{"formula": "ordered Sn₀.₅Ge₀.₅", "sg": "F-43m", "xc": "DFT-PBE", "density of states at the Fermi energy [states/eV per atom]": 0.051}
{"formula": "ordered Ga₀.₇₅Al₀.₂₅P", "sg": "Amm2", "case": "at a pressure of 6 GPa", "xc": "DFT-PBEsol", "distance from phosphorus to the furthest atom in its first coordination sphere [Å]": 2.314, "relative volume change [%]": -5.960}
{"formula": "zinc metasilicate (ZnSiO₃)", "sg": "R32", "xc": "DFT (LDA)", "remark": "doubtful", "hole effective mass (harmonic mean over directions) [m_0]": 1.280}
{"formula": "Cr₅W₂N₇", "sg": "P-6m2", "xc": "PET-OMat-S (machine-learned potential)", "E_form [eV/atom]": -0.5}
{"formula": "ordered Cd₀.₂₅Hg₀.₇₅S", "sg": "P3m1", "xc": "PET-OMat-S+D3(BJ) (machine-learned potential)", "E_form [eV/atom]": -0.3}
{"formula": "KGaGeO4", "sg": "P63", "case": "on the lattice of KGaSiO4", "xc": "WC", "computed minimum direct band gap [eV]": 3.488}
{"formula": "Al₃P₂As", "sg": "Cc", "xc": "DFT-PBE", "hole effective mass (harmonic mean over directions) [m_0]": 0.311, "energy difference ΔE with respect to the Imm2 ordered configuration [meV/atom]": -0.395}
{"formula": "Al₂WB₂", "sg": "Imm2", "xc": "PET-OMat-S (machine-learned potential)", "cell volume per atom [Å³ per atom]": 13}